Simulation summary

Compound & Space group & Theory & Bulk modulus [GPa] \\
\hline
Nb$_{3}$B$_{2}$ & P4/mbm & r²SCAN & 245 \\